First-principles data

Calculations on an In atom (bonded to 4 O at 2.03 to 2.12 Å; 3.4 Å from the defect's centre; 5.6 Å into the amorphous InGaZnO4 from the other interface) at an O vacancy (charge +2; 6.3 Å into the amorphous InGaZnO4 from the interface) in a stack of amorphous HfO2 on amorphous InGaZnO4 with r²SCAN ΔSCF on HSE06 geometries (remark: atoms' shifts narrowly missed their lab check; one small model of the interface; includes a wider rearrangement of the stack; atoms move off their sites) yield an In 3d binding energy shift relative to the average inside the defect-free amorphous InGaZnO4 of 0.94 eV. With LAK ΔSCF on r²SCAN geometries, we obtain for an In atom (with a share of the trapped electrons; neighbours O at 2.11, 2.19, 2.26 and 2.57 Å; nearest metal Zn at 2.57 Å; 1.8 Å from the defect) at an O vacancy holding one H (charge -1; as H on metal; the missing O was bonded to 1 In and 2 Zn; nearest metals Zn at 1.2 Å, In at 1.8 Å, Zn at 2.0 Å, Zn at 3.2 Å and Zn at 3.3 Å) in amorphous mixed oxide of indium, gallium and zinc in the atomic proportions 2:1:3 (remark: not checked against measurements; a learned potential made the glass; it may ionize in a larger cell; metals trap two of the electrons, and in HSE06 such forms are almost never as stable as charge +1; without the cell's charged background, about 0.2 eV higher per unit of positive charge) an In 3d core-level binding energy shift relative to the In average in the defect-free film of -0.60 eV. Calculations on Be on Ga's site next to In on Ga's site in wurtzite GaN in P63mc (charge -1, atom: In with 4 N at 2.09 to 2.13 Å, part of the defect) with HSE06 ΔSCF on r²SCAN geometries (remark: such values missed their lab check, which had only other elements) yield a ΔEB(In 3d) relative to In_Ga (q = 0) of -0.45 eV. Calculations on an In atom (with a share of the trapped electrons; neighbours O at 2.15, 2.23 and 2.44 Å; H at 1.99 Å; nearest metal In at 2.95 Å; 1.55 Å from the defect) at an O vacancy with one H 2.6 Å away (charge -1; as H on metal; the missing O was bonded to 3 In; the metals nearest to the vacant site are In at 1.6 Å, In at 2.2 Å, In at 2.5 Å, In at 2.8 Å and Ga at 3.0 Å) in amorphous oxide of In and Ga in the atomic ratio 3:1 with HSE06 ΔSCF on r²SCAN geometries (remark: not checked against measurements; a learned potential made the glass; it may ionize in a larger cell; metals trap two of the electrons, and in HSE06 such forms are almost never as stable as charge +1; without the cell's charged background, about 0.2 eV higher per unit of positive charge) yield an In 3d core-level binding energy shift relative to the In average in the defect-free film of -0.17 eV. With HSE06 ΔSCF on r²SCAN geometries, we obtain for an In atom (with a share of the trapped electrons; neighbours O at 2.10, 2.14 and 2.30 Å; nearest metal Zn at 2.93 Å; 1.77 Å from the defect) at an O vacancy (charge 0; the missing O was bonded to 1 In and 3 Zn; nearest metals In at 1.8 Å, Zn at 1.9 Å, Zn at 2.1 Å, Zn at 2.7 Å and Zn at 3.7 Å) in amorphous mixed oxide of indium, gallium and zinc in the atomic proportions 5:1:6 (remark: not checked against measurements; a learned potential made the glass) an In 3d core-level binding energy shift relative to the In average in the defect-free film of -0.06 eV. With HSE06 ΔSCF on r²SCAN geometries, we obtain for an In atom (neighbours O at 2.03, 2.15, 2.16, 2.18, 2.32 and 2.34 Å; nearest metal Ga at 2.97 Å; 2.87 Å from the defect) at interstitial H (charge +1; as a hydroxyl; nearest metals Ga at 2.2 Å, Zn at 2.4 Å, Ga at 2.7 Å, In at 2.8 Å and In at 2.9 Å) in amorphous In-Ga-Zn oxide (In:Ga:Zn = 1:4:1) (remark: not checked against measurements; a learned potential made the glass; without the cell's charged background, about 0.2 eV higher per unit of positive charge) an In 3d core-level binding energy shift relative to the In average in the defect-free film of -0.01 eV. With r²SCAN ΔSCF, we obtain for an In atom (neighbours O at 2.07, 2.10, 2.12, 2.30 and 2.32 Å; nearest metal In at 3.18 Å; 1.93 Å from the defect) at an O vacancy (charge +2; the missing O was bonded to 2 In and 1 Ga; nearest metals In at 1.9 Å, In at 2.3 Å, Ga at 2.6 Å, Ga at 3.1 Å and In at 3.2 Å) in amorphous oxide of In and Ga in the atomic ratio 1:1 (remark: not checked against measurements; a learned potential made the glass; without the cell's charged background, about 0.2 eV higher per unit of positive charge) an In 3d core-level binding energy shift relative to the In average in the defect-free film of 0.40 eV. With r²SCAN ΔSCF, we obtain for an In atom (with a share of the trapped electrons; neighbours O at 2.14, 2.16 and 2.26 Å; nearest metal Zn at 2.56 Å; 3.63 Å from the defect) at interstitial H (charge -1; as a hydroxyl; nearest metals Zn at 2.3 Å, Zn at 2.4 Å, Ga at 2.6 Å, Zn at 2.6 Å and In at 3.0 Å) in amorphous mixed oxide of indium, gallium and zinc in the atomic proportions 1:3:6 (remark: not checked against measurements; a learned potential made the glass; metals trap two of the electrons, and in HSE06 such forms are almost never as stable as charge +1; includes a lasting rearrangement of the glass; without the cell's charged background, about 0.2 eV higher per unit of positive charge) an In 3d core-level binding energy shift relative to the In average in the defect-free film of -0.11 eV. Calculations on an In atom (bonded to 4 O at 1.99 to 2.42 Å and 1 N at 2.17 Å; bonded to the added N; 0.5 Å into the amorphous SiO2 from the interface) at an O vacancy with added N (charge -1; at the interface) in a stack of bilayer of a-SiO2 on top of a-InGaZnO4 with r²SCAN ΔSCF on HSE06 geometries (remark: atoms' shifts narrowly missed their lab check; one small model of the interface; includes a wider rearrangement of the stack) yield a defect-induced shift in the In 3d binding energy of the same atom of -0.04 eV. With r²SCAN ΔSCF, we obtain for an In atom (with a share of the trapped electrons; neighbours O at 2.11, 2.22, 2.35, 2.45 and 2.49 Å; nearest metal In at 2.74 Å; 5.95 Å from the defect) at interstitial H (charge -1; as a hydroxyl; nearest metals Ga at 2.3 Å, Zn at 2.5 Å, Zn at 3.0 Å, In at 3.2 Å and Zn at 3.4 Å) in amorphous mixed oxide of indium, gallium and zinc in the atomic proportions 1:3:2 (remark: not checked against measurements; a learned potential made the glass; metals trap two of the electrons, and in HSE06 such forms are almost never as stable as charge +1; without the cell's charged background, about 0.2 eV higher per unit of positive charge) an In 3d core-level binding energy shift relative to the In average in the defect-free film of -0.77 eV. With r²SCAN ΔSCF, we obtain for an In atom (with a share of the trapped electrons; neighbours O at 2.11, 2.16 and 2.39 Å; nearest metal In at 3.10 Å; 3.88 Å from the defect) at an O vacancy holding one H (charge -1; as H on metal; the missing O was bonded to 2 In and 2 Zn; nearest metals Zn at 1.9 Å, In at 2.1 Å, Zn at 2.4 Å, In at 2.5 Å and Zn at 2.9 Å) in amorphous In-Zn oxide (In:Zn = 1:2) (remark: not checked against measurements; a learned potential made the glass; it may ionize in a larger cell; metals trap two of the electrons, and in HSE06 such forms are almost never as stable as charge +1; includes a lasting rearrangement of the glass; without the cell's charged background, about 0.2 eV higher per unit of positive charge) an In 3d core-level binding energy shift relative to the In average in the defect-free film of -0.61 eV. Calculations on an In atom (with a share of the trapped electrons; neighbours O at 2.08, 2.12, 2.12 and 2.36 Å; nearest metal Zn at 2.53 Å; 2.2 Å from the defect) at an O vacancy with one H 2.9 Å away (charge -1; as H on metal; the missing O was bonded to 2 In and 2 Ga; the metals nearest to the vacant site are Zn at 0.9 Å, In at 2.2 Å, In at 2.4 Å, Ga at 2.6 Å and Zn at 3.4 Å) in amorphous mixed oxide of indium, gallium and zinc in the atomic proportions 2:3:1 with r²SCAN ΔSCF (remark: not checked against measurements; a learned potential made the glass; metals trap two of the electrons, and in HSE06 such forms are almost never as stable as charge +1; without the cell's charged background, about 0.2 eV higher per unit of positive charge) yield an In 3d core-level binding energy shift relative to the In average in the defect-free film of -0.52 eV. Calculations on an In atom (with a share of the trapped electrons; neighbours O at 2.18, 2.21, 2.23 and 2.32 Å; nearest metal In at 3.19 Å; 1.69 Å from the defect) at an O vacancy (charge 0; the missing O was bonded to 3 In; nearest metals In at 1.7 Å, In at 2.0 Å, In at 2.3 Å, Ga at 3.0 Å and Ga at 3.5 Å) in amorphous mixed oxide of indium, gallium and zinc in the atomic proportions 3:2:1 with r²SCAN ΔSCF (remark: not checked against measurements; a learned potential made the glass) yield an In 3d core-level binding energy shift relative to the In average in the defect-free film of -0.39 eV. With HSE06 ΔSCF, we obtain for an In atom (bonded to 5 O at 2.08 to 2.44 Å; 2.4 Å from the defect's centre; 6.0 Å into the amorphous InGaZnO4 from the other interface) at an O vacancy with added F (charge +1; 6.0 Å into the amorphous InGaZnO4 from the interface) in a stack of amorphous Al2O3 on amorphous InGaZnO4 (remark: atoms' shifts narrowly missed their lab check; one small model of the interface; includes a wider rearrangement of the stack) an In 3d binding energy shift relative to the average inside the defect-free amorphous InGaZnO4 of 0.31 eV. With HSE06 ΔSCF on r²SCAN geometries, we obtain for an In atom (neighbours O at 2.01, 2.04, 2.08, 2.22 and 2.34 Å; nearest metal In at 3.23 Å; 3.64 Å from the defect) at an O vacancy (charge +2; the missing O was bonded to 4 In and 1 Zn; nearest metals Zn at 2.3 Å, In at 2.4 Å, In at 2.4 Å, In at 2.5 Å and In at 2.8 Å) in amorphous oxide of In and Zn in the atomic ratio 2:1 (remark: not checked against measurements; a learned potential made the glass; includes a lasting rearrangement of the glass; without the cell's charged background, about 0.2 eV higher per unit of positive charge) an In 3d core-level binding energy shift relative to the In average in the defect-free film of -0.10 eV. With r²SCAN ΔSCF, we obtain for an In atom (neighbours O at 2.06, 2.17, 2.18, 2.23, 2.25 and 2.30 Å; nearest metal In at 3.26 Å) in amorphous oxide of In and Ga in the atomic ratio 2:1 (defect-free quenched configuration #3) (remark: not checked against measurements; a learned potential made the glass) an In 3d core-level binding energy shift relative to the In average in the defect-free film of -0.25 eV. Calculations on an In atom (with a share of the trapped electrons; neighbours O at 2.13, 2.20 and 2.30 Å; nearest metal In at 2.93 Å; 3.19 Å from the defect) at interstitial H (charge -1; as a hydroxyl; nearest metals Ga at 2.6 Å, Ga at 2.7 Å, In at 2.7 Å, In at 2.8 Å and In at 3.2 Å) in amorphous mixed oxide of indium, gallium and zinc in the atomic proportions 3:1:1 with HSE06 ΔSCF on r²SCAN geometries (remark: not checked against measurements; a learned potential made the glass; metals trap two of the electrons, and in HSE06 such forms are almost never as stable as charge +1; without the cell's charged background, about 0.2 eV higher per unit of positive charge) yield an In 3d core-level binding energy shift relative to the In average in the defect-free film of -0.13 eV. With LAK ΔSCF on r²SCAN geometries, we obtain for an In atom (neighbours O at 2.08, 2.11, 2.17, 2.18, 2.26 and 2.28 Å; nearest metal In at 3.09 Å; 2.71 Å from the defect) at interstitial H (charge +1; as a hydroxyl; nearest metals In at 2.7 Å, In at 2.8 Å, Zn at 2.9 Å, Zn at 2.9 Å and Ga at 3.1 Å) in amorphous In-Ga-Zn oxide (In:Ga:Zn = 1:1:2) (remark: not checked against measurements; a learned potential made the glass; without the cell's charged background, about 0.2 eV higher per unit of positive charge) an In 3d core-level binding energy shift relative to the In average in the defect-free film of -0.29 eV. With r²SCAN ΔSCF, we obtain for an In atom (neighbours O at 2.07, 2.14, 2.14, 2.17 and 2.26 Å; nearest metal In at 3.25 Å; 2.89 Å from the defect) at interstitial H (charge +1; as a hydroxyl; nearest metals Ga at 2.7 Å, In at 2.7 Å, In at 2.8 Å, In at 2.9 Å and In at 3.0 Å) in amorphous mixed oxide of indium, gallium and zinc in the atomic proportions 4:1:1 (remark: not checked against measurements; a learned potential made the glass; includes a lasting rearrangement of the glass; without the cell's charged background, about 0.2 eV higher per unit of positive charge) an In 3d core-level binding energy shift relative to the In average in the defect-free film of 0.61 eV. Calculations on an In atom (with a share of the trapped electrons; neighbours O at 2.17, 2.26, 2.27 and 2.43 Å; nearest metal Zn at 2.80 Å; 1.64 Å from the defect) at an O vacancy (charge 0; the missing O was bonded to 1 In and 2 Zn; nearest metals Zn at 1.6 Å, In at 1.6 Å, Zn at 1.9 Å, Ga at 3.4 Å and Ga at 3.6 Å) in amorphous mixed oxide of indium, gallium and zinc in the atomic proportions 1:2:1 with HSE06 ΔSCF on r²SCAN geometries (remark: not checked against measurements; a learned potential made the glass) yield an In 3d core-level binding energy shift relative to the In average in the defect-free film of -0.27 eV. With LAK ΔSCF on r²SCAN geometries, we obtain for an In atom (neighbours O at 2.07, 2.08, 2.17, 2.23 and 2.24 Å; nearest metal Zn at 3.08 Å; 3.94 Å from the defect) at an O vacancy (charge +2; the missing O was bonded to 3 In and 1 Zn; nearest metals In at 2.0 Å, Zn at 2.3 Å, In at 2.4 Å, In at 2.7 Å and In at 3.5 Å) in amorphous In-Zn oxide (In:Zn = 1:3) (remark: not checked against measurements; a learned potential made the glass; includes a lasting rearrangement of the glass; without the cell's charged background, about 0.2 eV higher per unit of positive charge) an In 3d core-level binding energy shift relative to the In average in the defect-free film of 0.00 eV. With HSE06 ΔSCF on r²SCAN geometries, we obtain for a metal with a share of the trapped electrons at an O vacancy (charge 0) in amorphous oxide of In and Ga in the atomic ratio 1:2 (remark: not checked against measurements; a learned potential made the glass; some sites may ionize in a larger cell; some sites include a lasting rearrangement of the glass) an In 3d XPS binding-energy shift from the element's average in the defect-free film (mean over 25 In-occupied sites) of -0.36 eV, an In 3d binding energy minus its mean value in the defect-free film (minimum over 25 In sites) of -1.26 eV, an In 3d BE shift vs. the defect-free film's In mean (highest of 25 sites occupied by In) of 0.02 eV, an In 3d binding energy shift scatter (1σ, 25 sites where the selected atom is In) of 0.34 eV, a mean In 3d core-level binding-energy shift over the 5 sites bonded to 3 O (relative to the In mean in the defect-free film) of -0.12 eV and a mean In 3d core-level binding-energy shift over the 14 sites bonded to 4 O (relative to the In mean in the defect-free film) of -0.44 eV. With HSE06 ΔSCF on r²SCAN geometries, we obtain for an In atom (neighbours O at 2.13, 2.13, 2.18, 2.19, 2.20 and 2.29 Å; nearest metal In at 3.08 Å) in amorphous In2O3 (defect-free, quenched sample 7) (remark: not checked against measurements; a learned potential made the glass) an In 3d core-level binding energy shift relative to the In average in the defect-free film of 0.04 eV. With PBEsol ΔSCF on HSE06 geometries, we obtain for an In atom (bonded to 5 O at 2.11 to 2.20 Å; 5.0 Å from the defect's centre; 2.9 Å into the amorphous InGaZn4O7 from the interface) at an O vacancy with added 2 H (charge +4; 2.0 Å into the amorphous InGaZn4O7 from the interface) in a stack of bilayer of a-HfO2 on top of a-InGaZn4O7 (remark: atoms' shifts narrowly missed their lab check; one small model of the interface; includes a wider rearrangement of the stack; the passivant doesn't stay bonded at the defect) a defect-induced shift in the In 3d binding energy of the same atom of 0.70 eV, an In 3d core-level shift in the initial-state approximation, with respect to the same atom in the absence of the defect of 0.74 eV and a final-state (screening) contribution to the In 3d binding energy shift relative to the same atom in the defect-free structure of -0.04 eV. Calculations on an In atom (with a share of the trapped electrons; neighbours O at 2.16, 2.23, 2.27, 2.28 and 2.36 Å; nearest metal In at 3.05 Å; 1.74 Å from the defect) at an O vacancy with one H 2.0 Å away (charge -1; as H on metal; the missing O was bonded to 3 In; the metals nearest to the vacant site are In at 1.7 Å, In at 1.7 Å, In at 2.2 Å, Ga at 3.6 Å and Ga at 3.6 Å) in amorphous In-Ga-Zn oxide (In:Ga:Zn = 3:1:2) with r²SCAN ΔSCF (remark: not checked against measurements; a learned potential made the glass; metals trap two of the electrons, and in HSE06 such forms are almost never as stable as charge +1; without the cell's charged background, about 0.2 eV higher per unit of positive charge) yield an In 3d core-level binding energy shift relative to the In average in the defect-free film of -0.10 eV. Calculations on an In atom (with a share of the trapped electrons; neighbours O at 2.26, 2.32, 2.33 and 2.51 Å; nearest metal Zn at 2.93 Å; 1.63 Å from the defect) at an O vacancy (charge 0; the missing O was bonded to 1 In, 1 Ga and 1 Zn; nearest metals Zn at 1.5 Å, In at 1.6 Å, Ga at 2.6 Å, Ga at 3.3 Å and In at 3.7 Å) in amorphous InGaZnO4 (cooled at 3 K/ps) with r²SCAN ΔSCF (remark: not checked against measurements; a learned potential made the glass) yield an In 3d core-level binding energy shift relative to the In average in the defect-free film of -0.29 eV. With r²SCAN ΔSCF on HSE06 geometries, we obtain for an In atom (bonded to 7 O at 2.14 to 2.50 Å; 3.0 Å from the defect's centre; 1.7 Å into the amorphous InGa3Zn2O8 from the interface) at a Ga vacancy with added 3 H (charge 0; 2.5 Å into the amorphous InGa3Zn2O8 from the interface) in a stack of bilayer of a-HfO2 on top of a-InGa3Zn2O8 (remark: atoms' shifts narrowly missed their lab check; one small model of the interface) an In 3d binding energy shift relative to the average inside the defect-free amorphous InGa3Zn2O8 of 0.14 eV. Calculations on an In atom (with a share of the trapped electrons; neighbours O at 2.06, 2.15 and 2.33 Å; nearest metal Zn at 2.61 Å; 5.18 Å from the defect) at interstitial H (charge -1; as a hydroxyl; nearest metals Zn at 2.3 Å, Zn at 2.3 Å, Zn at 2.5 Å, Zn at 2.5 Å and In at 2.6 Å) in amorphous oxide of In and Zn in the atomic ratio 1:5 with r²SCAN ΔSCF (remark: not checked against measurements; a learned potential made the glass; it may ionize in a larger cell; metals trap two of the electrons, and in HSE06 such forms are almost never as stable as charge +1; without the cell's charged background, about 0.2 eV higher per unit of positive charge) yield an In 3d core-level binding energy shift relative to the In average in the defect-free film of -0.59 eV. Calculations on an In atom (with a share of the trapped electrons; neighbours O at 2.14, 2.22, 2.27, 2.30 and 2.43 Å; nearest metal Zn at 2.68 Å; 1.85 Å from the defect) at an O vacancy (charge 0; the missing O was bonded to 1 In and 2 Zn; nearest metals Zn at 1.6 Å, Zn at 1.6 Å, In at 1.8 Å, In at 3.1 Å and In at 3.6 Å) in amorphous In-Zn oxide (In:Zn = 5:1) with HSE06 ΔSCF on r²SCAN geometries (remark: not checked against measurements; a learned potential made the glass) yield an In 3d core-level binding energy shift relative to the In average in the defect-free film of -0.25 eV. With r²SCAN ΔSCF, we obtain for an In atom (with a share of the trapped electrons; neighbours O at 2.09, 2.16 and 2.19 Å; nearest metal Zn at 2.71 Å; 2.82 Å from the defect) at an O vacancy holding one H (charge -1; as H on metal; the missing O was bonded to 1 Ga and 3 Zn; nearest metals Zn at 1.7 Å, Ga at 2.1 Å, Zn at 2.5 Å, Zn at 2.8 Å and In at 2.8 Å) in amorphous In-Ga-Zn oxide (In:Ga:Zn = 2:1:2) (remark: not checked against measurements; a learned potential made the glass; it may ionize in a larger cell; metals trap two of the electrons, and in HSE06 such forms are almost never as stable as charge +1; without the cell's charged background, about 0.2 eV higher per unit of positive charge) an In 3d core-level binding energy shift relative to the In average in the defect-free film of -0.06 eV. With LAK ΔSCF on r²SCAN geometries, we obtain for an In atom (with a share of the trapped electrons; neighbours O at 2.12, 2.18, 2.30 and 2.52 Å; nearest metal Zn at 3.11 Å; 3.77 Å from the defect) at interstitial H (charge -1; as a hydroxyl; nearest metals Zn at 2.5 Å, Zn at 2.8 Å, In at 2.8 Å, In at 2.8 Å and Zn at 2.8 Å) in amorphous mixed oxide of indium, gallium and zinc in the atomic proportions 5:1:3 (remark: not checked against measurements; a learned potential made the glass; it may ionize in a larger cell; metals trap two of the electrons, and in HSE06 such forms are almost never as stable as charge +1; includes a lasting rearrangement of the glass; without the cell's charged background, about 0.2 eV higher per unit of positive charge) an In 3d core-level binding energy shift relative to the In average in the defect-free film of -0.95 eV. With LAK ΔSCF on r²SCAN geometries, we obtain for the nearest metal to an H on metal at an O vacancy holding two H (charge 0) in amorphous In-Ga-Zn oxide (In:Ga:Zn = 2:1:1) (remark: not checked against measurements; a learned potential made the glass; some sites include a lasting rearrangement of the glass) an In 3d BE shift vs. the defect-free film's In mean (highest of 8 sites occupied by In) of 0.64 eV, an In 3d binding energy shift scatter (1σ, 8 sites where the selected atom is In) of 0.22 eV, a mean In 3d binding-energy shift of the 5 sites coordinated by 4 O and 1 H, referenced to the mean for In in the defect-free film of 0.29 eV and a mean In 3d binding-energy shift of the 3 sites coordinated by 5 O and 1 H, referenced to the mean for In in the defect-free film of 0.08 eV.